DFT results

We ran r2SCAN on D022 VAl3 (space group I4/mmm) and found that its net moment is 0.00 μB per atom.